Computed values

Formula & Symmetry & Case & Functional & Remark & Result \\
\hline
amorphous Ga-Zn oxide (Ga:Zn = 5:1) & - & O atom (bonded to 2 Ga and 1 Zn; 3.57 Å from the defect) at an O vacancy holding two H (charge 0; as two H on metals; the missing O was bonded to 2 Ga and 2 Zn; nearest metals Zn at 1.8 Å, Ga at 2.0 Å, Ga at 2.1 Å, Zn at 2.3 Å and Ga at 3.3 Å) & r2SCAN meta-GGA & not checked against measurements; a learned potential made the glass; with the core hole its sign may differ & initial-state O 1s binding-energy shift (relative to its element's mean in the defect-free film) -0.47 eV; initial-state O 1s binding-energy shift (relative to the same atom without the defect) -0.14 eV \\
N dangling bond (backed by three Ga) near the interface of Al2O3 on Al0.25Ga0.75N(0001) & - & 1.0 Å into the Al0.25Ga0.75N from interface 2, the N face, (000-1), of Al0.25Ga0.75N against Al2O3, total charge 0, reaction: N• + H2 → N-H + H & HSE06 hybrid DFT & one path at one site in one model; a doubtful saddle; no saddle lies above both ends; not checked against measurements & forward barrier 0.00 eV; reverse barrier 0.57 eV \\
the aqueous cleavage of the Ge-Si bond of GeHF2-SiH3 (a cluster model of SiGe) by F⁻ & - & 3 further explicit waters, etchant at 1 mol/L, associative path & ωB97M-V/SMD//B3LYP-D4 & this method missed its lab check; B3LYP-D4 and ωB97M-V disagree, so the saddle may be misplaced; ωB97M-V's barriers for Ge and SiGe are far above those from measured etch rates & Gibbs energy barrier at 25 °C (largest rise from the reactants or any minimum reached first) 145.8 kJ/mol; log10 of the Eyring rate per bond in s⁻¹ (25 °C, 1 mol/L of etchant) -12.7; log10 of the second-order Eyring rate constant per bond in L mol⁻¹ s⁻¹ (25 °C, dilute limit) -12.7 \\
Ni3Al & Pm-3m & B trapped at a vacancy of Al, B next to 8 Ni & RPBE on rescaled r2SCAN geometries & not checked against measurements; run without spin, though r2SCAN would give the crystal moments & binding energy of interstitial B to the vacancy (positive if they attract, without zero-point energy) 0.25 eV; binding energy of interstitial B to the vacancy (positive if they attract, with zero-point energy from r2SCAN) 0.33 eV \\
HfO2(001) (monoclinic, clean surface) & - & surface Hf atom (bonded to 5 O, and to S of the adsorbate; 0.8 Å below the adsorbate-free surface's top heavy atom) beside intact adsorbed EtSH, 0.95 nm⁻² coverage & PBEsol ΔSCF on r2SCAN+rVV10 geometries & its lab check passed, but had no case like this; the surface is metastable, as it has a lower form; at best metastable, as a reacted form is lower; less sure for a transition metal in a compound & core-level Hf 4f7/2 binding-energy shift (relative to the substrate's own line) -0.06 eV \\
Si (silicon) & - & iron in an interstitial position (Fe_i), charge-neutral, N↑ − N↓ = 2 & HSE06 hybrid DFT & from a small supercell, whose images affect the defect strongly & on-site force constant of Fe (in any direction) 5.5 eV/Å² \\
SnH3Br⁺ → H⁺ + SnH2Br in the gas phase & - & - & ωB97M-V//ωB97X-D3(BJ) & not checked against measurements & dissociation energy at 0 K 6.61 eV \\
β-silicon nitride & P6_3/m & mercury on the silicon site (HgSi), net magnetization 1 μB (q = -1), 0 μB (q = -2) & HSE06 hybrid DFT & such values missed their lab check & emission width at 0 K (electron capture at charge -1) 0.52 eV; emission width at 0 K (hole capture at charge -2) 0.49 eV \\
ZnO (zinc oxide) & - & oxygen self-interstitial (O_i), charge 0, C1 but nearly Cs symmetry, local vibrational mode: the 3rd highest of 4, an asymmetric Zn-O-Zn stretch & RPBE at r2SCAN's lattice & its lab check passed, but had no case like this; may lie within the host's longitudinal optical band & harmonic wavenumber 587 cm-1 \\
Si40C44H60 model of a-SiC:H at 42 at% H & - & reaction Si-H + NH3 → Si-NH2 + H2 of one molecule with one Si-H bond, at one 1.48 Å bond picked as typical, with the attacked Si bonded to 1 H, 1 C and 2 Si, and the leaving H to 1 Si, before the molecule comes & r2SCAN+rVV10 & the glass is a bond-switching model & Bader charge of the attacked Si 1.09 e; Bader charge of the leaving H -0.66 e \\
peroxide state of self-trapped holes (charge +2) in amorphous In-Zn oxide with cation ratio In:Zn = 1:2 & - & on atoms within a few Å of an O site at the top of the valence band, originally bonded to Zn at 1.89 Å, Zn at 2.00 Å, In at 2.17 Å, In at 2.51 Å & HSE06 hybrid DFT & a learned potential made the glass; not checked against measurements, and a related check on crystals missed; a single hole may be bound too weakly; one site in one model; includes a lasting rearrangement of the glass & transition level below conduction band (+2/+1) 1.10 eV; transition level above valence band (+2/+1) 0.91 eV \\
bare monoclinic ZrO2(-111) & - & C atom (bonded to 3 H and N; one of 2 alike) of intact adsorbed SiMe3(NMe2), coverage 0.75 per nm² & PBEsol ΔSCF on r2SCAN+rVV10 geometries & its lab check passed, but had no case like this & core-level C 1s binding energy (from the vacuum level of the adsorbate-free surface, calibrated to one measured line) 290.64 eV \\
clean ruthenium (0001) surface & - & reaction Hf(NMe2)4 → C8H23HfN4* + H* (by C-H scission; Hf(NMe2)4 = tetrakis(dimethylamido)hafnium) at a full inhibitor layer of acetylacetone (enol) (bound by Hacac → C5H7O2* + ½ H2; 2.5 per nm²), less one molecule per cell,, cell footprint 1.57 nm², gas pressure set to 10 Pa & transition-state theory on r2SCAN+rVV10 & not checked against measurements; assumes that the H is carried off; with estimated vibrations & log10 of the net rate per site in s⁻¹, ignoring competing reactions (150 °C) 0.4; log10 of the net rate per site in s⁻¹, ignoring competing reactions (250 °C) -0.9; log10 of the net rate per site in s⁻¹, ignoring competing reactions (350 °C) -1.8 \\
Mo(cyclo[CCHCHCHCH])Cp adsorbed on Mo(110) & - & - & RPBE//rev-vdW-DF2 & the same calculation in rev-vdW-DF2 missed its lab check & formation energy (against Mo(s), CH4(g) and H2(g)) 11.54 eV \\
tBuOH adsorbed on hydroxylated α-Al2O3(0001), with 15.3 bridging OH per nm² & - & molecular adsorption, coverage 0.73 nm⁻² & r2SCAN+rVV10 & not checked against measurements & adsorption energy (negative if bound) -0.86 eV \\
attack of H3PO4(aq) that breaks the Si–N bond of SiH(OH)2-NHSiH3 (a cluster representing silicon nitride) & - & 3 added explicit waters, c(etchant) = 1 mol/L, along the associative path & ωB97M-V/SMD//B3LYP-D4 & this method missed its lab check; ωB97M-V's Si-N barriers are far below those from measured etch rates & Gibbs energy barrier at 25 °C (largest rise from the reactants or any minimum reached first) 42.7 kJ/mol; log10 of the Eyring rate per bond in s⁻¹ (25 °C, 1 mol/L of etchant) 5.3; log10 of the second-order Eyring rate constant per bond in L mol⁻¹ s⁻¹ (25 °C, dilute limit) 5.3 \\
tetragonal (P42/nmc) HfO2 with uncompensated vacancies on 4.69% of the O sites & - & stress-free, Hf32O61 cell & r2SCAN meta-GGA & not checked against measurements; the tetragonal cell has distorted in this method & theoretical band gap (counting any defect levels) 1.43 eV \\
cubic RuAl (ruthenium aluminide) & Pm-3m & [001](110) slip, εzz = −3% (z ∥ plane normal), enthalpy at the corresponding fixed σzz & PBEsol on r2SCAN geometries & not checked against measurements & unstable stacking fault energy (relaxed only along the normal) 1589 mJ/m² \\
(Mg, Ta) co-doped CaTiO3 perovskite (1 Mg and 2 Ta on Ti sites per 8 f.u.) & - & most stable configuration found, fully relaxed, P1 symmetry, pseudocubic a ≤ b ≤ c, clamped single-domain values at 0 K & r2SCAN+rVV10 with PBEsol's Born charges and ε∞ & this method missed its lab check; the cell is polar, so this may be a frozen ferroelectric's response; r2SCAN+rVV10 overestimates undoped CaTiO3's permittivity & lowest principal static permittivity 54.0; middle principal static permittivity 129; highest principal static permittivity 166 \\
the gas-phase reaction In(NEt2) → In + NEt2 & - & - & a collision-limit estimate on CCSD(T)//PBE0-D3(BJ) & not checked against measurements; spin-orbit coupling is treated only roughly & log10 of an upper bound on the high-pressure rate constant in s⁻¹ (200 °C) -10.6; log10 of an upper bound on the high-pressure rate constant in s⁻¹ (300 °C) -5.9; log10 of an upper bound on the high-pressure rate constant in s⁻¹ (400 °C) -2.6 \\
zinc-blende AlAs & F-43m & C on As's site next to interstitial H, in its lowest form at each charge & DD-r2SCAN & not checked against measurements & lowest principal value of the elastic dipole (positive if it expands the crystal) (charge -2, Fermi level at the valence band top) -12.4 eV; middle principal value of the elastic dipole (positive if it expands the crystal) (charge -2, Fermi level at the valence band top) -12.0 eV; highest principal value of the elastic dipole (positive if it expands the crystal) (charge -2, Fermi level at the valence band top) -11.0 eV \\
[Ce(H3SiO4)(H2O)7]³⁺ complex in water & - & square antiprismatic, singlet, ligand bound by 1 O, protonated at O ×3; ligand, in any protonation state: silicate & B3LYP-D4/C-PCM with no outer waters & - & bond length from Ce to the ligand's O 2.079 Å; shortest bond length from Ce to water 2.449 Å; longest bond length from Ce to water 2.487 Å \\
InAl7N8 & Cm & Pb on In's site, an ordered alloy & DD-RSH-CAM & - & distance from the Pb atom to its nearest neighbour, N (charge +1) 2.08 Å; displacement of the Pb atom from the lattice site (charge +1) 0.01 Å; distance from the Pb atom to its nearest neighbour, N (charge 0) 2.17 Å; displacement of the Pb atom from the lattice site (charge 0) 0.07 Å; distance from the Pb atom to its nearest neighbour, N (charge -1) 2.22 Å; displacement of the Pb atom from the lattice site (charge -1) 0.14 Å \\
parallel bilayer GaSe with AbbA BccB stacking & - & stacking listed bottom to top, anions in uppercase, under an out-of-plane electric field D/ε0, positive pointing up, fixed atomic positions & rev-vdW-DF2 & not checked against measurements & out-of-plane electronic polarizability per area over ε0 (slope of the potential step against the field) 13.74 Å \\